With hybrid DFT (HSE06), we obtain for a 2D slab of boron monoarsenide (BAs) (space group #194) (2 layers thick) a calculated bandgap energy of 0.62 eV. Measurements on bulk BAs (zincblende, F-43m) find a band gap of 1.82 eV.
With DFT-PBEsol, we obtain for SnMg3 (space group #194) a calculated bandgap energy of 0.00 eV.
Calculations on the As_{Se} defect (site 1 of 2) in 3R-molybdenum(IV) selenide (-0.75% biaxial strain in the (0001) plane, 1/24 doping) with PET-OMat-S+D3(BJ) (machine-learned potential) yield an energy of substitution of 1.06 eV.
Calculations on GaAl2TiO6 (space group #146) with DFT (r2SCAN) yield an average DOS within approximately ±0.4 eV of the Fermi level of 0.272 states/eV per atom, an electron spin polarization in an energy window around E_F of 99.98 % and a largest on-site spin moment of 0.900 Bohr magnetons.
With PBE+D3(BJ), we obtain for a ZnCdTe2(110) slab (space group #122) (film 8.9 angstroms in thickness) an electron affinity χ of 3.50 eV.
With DFT-PBE, we obtain for the Sn_{i}^{×} defect in Sn4As3 (space group #166) (28 atoms per supercell) an average DOS within approximately ±0.4 eV of the Fermi level of 0.344 states/eV per atom.
Calculations on the S_{Se} defect in elemental selenium (Se) (space group #221) (substitution level 1/64) with DFT (r2SCAN) (remark: doubtful) yield an energy of substitution of 0.69 eV.
Calculations on the (010) surface of AgCuO2 (space group C2/m) (5.7 Å film) with DFT (LDA) yield an average DOS within approximately ±0.2 eV of the Fermi level of 0.676 states/eV per atom.
With WC, we obtain for a (100) film of RhGe (about 9 Å thick) a work function φ of 4.71 eV.
Calculations on CoNiCu (space group P3m1) with MACE-MPA-0 (machine-learned potential) yield a C44 of 67.72 GPa, a polycrystalline Poisson's ratio ν (Hill average) of 0.299, a longitudinal sound velocity v_l (polycrystalline) of 5.596 km/s, an isotropic aggregate V_S of 2.998 km/s and a Debye characteristic temperature from elastic data of 444.7 K.
With DFT-PBE, we obtain for an Al5CuNiPt2(11-20) slab (space group #156) (film 8.1 angstroms in thickness) (remark: doubtful: it includes the strain energy of another functional's geometry) a specific surface energy of 1.40 J m⁻².
With DFT (r2SCAN), we obtain for SnGe (space group #186) an average DOS within approximately ±0.4 eV of the Fermi level of 0.043 states/eV per atom.
Calculations on a 4H-carborundum(10-10) slab (5.4 Å film with H-terminated surfaces) with WC yield a valence band maximum below the vacuum level of 5.09 eV.
Calculations on a neutral Nb vacancy in KNbO3 (space group Pm) (30-atom cell, from the pure elements) with RPBE (remark: doubtful: it includes the strain energy of another functional's geometry) yield a defect formation enthalpy ΔH_f of 12.29 eV.
With DFT (r2SCAN), we obtain for ZnSn2O3 (space group #12) (remark: doubtful) an electron effective mass of 0.55 m_e.
Calculations on a MnP-type platinum monosilicide(010) slab (film 5.4 angstroms in thickness) with DFT-PBEsol yield an average DOS within approximately ±0.2 eV of the Fermi level of 0.384 states/eV per atom.
With DFT-PBE, we obtain for GaBP2 (space group P3m1) a C13 of 35.72 GPa, a C33 of 291.7 GPa, a C44 of 65.34 GPa, a polycrystalline Poisson's ratio ν (Hill average) of 0.196, a Vickers hardness (empirical model) of 11.86 GPa and a longitudinal sound velocity v_l (polycrystalline) of 7.508 km/s.
With DFT-PBEsol, we obtain for TlSbPBr (space group R3m) an a-axis length of 3.972 Å and a unit-cell edge length c of 24.10 Å.
Calculations on a monoclinic caustic soda(010) slab (film 8.4 angstroms in thickness) with DFT (r2SCAN) yield a calculated bandgap energy of 3.28 eV.
Calculations on Ga substituting for Al (site 2 of 3) in InAl3O6 (space group R3) (1 in 12) with DFT-PBE yield an a-axis length of 5.020 Å, a unit-cell edge length c of 13.47 Å, a ⟨d_NN⟩ (dopant site, 6-fold coordination) of 2.018 Å and a volume change per atom of 0.701 %.
With DFT-PBEsol, we obtain for Mn2NiZn (space group P4/mmm) (remark: without LO-TO splitting) a maximum zone-center phonon frequency (no LO-TO splitting) of 251 1/cm.
Calculations on the v_{Ti}^{×} defect in titanium monosilicide (TiSi) (space group #65) (Ti-rich environment, 32 atoms per supercell) with DFT-PBE yield a defect formation enthalpy ΔH_f of 1.63 eV.
Calculations on the v_{Sn}^{×} defect (site 2 of 2) in Sn3GeO8 (space group #71) (24 atoms per supercell) with hybrid DFT (HSE06) (remark: doubtful) yield a calculated largest energy gap near the Fermi level of 0.923 eV.
Calculations on an α-elemental iron(001) slab (film 4.2 angstroms in thickness) with DFT-PBE yield a specific surface energy of 2.48 J m⁻². In the lab, Fe (δ, Im-3m) shows a mean surface energy of 2.08 J/m² (solid at melting point).
Calculations on gallium monosulfide (GaS) (space group #166) with PBE+D4 (remark: doubtful: it includes the strain energy of another functional's geometry) yield a formation enthalpy of -0.73 eV atom⁻¹. Experiment gives GaS (P63/mmc) a formation enthalpy of -1.08 eV/atom (298 K).
Calculations on PtSnS4 (space group #10) with PBE+D3(BJ) (remark: doubtful) yield a low-frequency dielectric constant of 17.1.
Calculations on the B_{Si} defect (site 9 of 9) in SnSi3 (space group #1) (substitution level 1/18) with DFT-PBEsol yield an energy of substitution of 0.06 eV.
Calculations on a Pb2TeS(11-20) slab (space group #166) (film 6.5 angstroms in thickness) with DFT (LDA) yield a work function φ of 4.66 eV.
With rVV10, we obtain for the (001) surface of α-MoSi2 (space group I4/mmm) (11.7 Å film) a work function φ of 4.57 eV. In the lab, MoSi2 (I4/mmm) shows a work function of 4.73 eV.
With PBE+D3(BJ), we obtain for Sn4S7Te (space group P3m1) an average DOS within approximately ±0.4 eV of the Fermi level of 0.158 states/eV per atom.
With PET-OMat-S (machine-learned potential), we obtain for a rock-salt hafnium mononitride(001) slab (film 6.7 angstroms in thickness) a specific surface energy of 1.10 J m⁻².
With PET-OMat-S (machine-learned potential), we obtain for Si6Sn5Ge (space group #8) a bulk modulus of 55 GPa.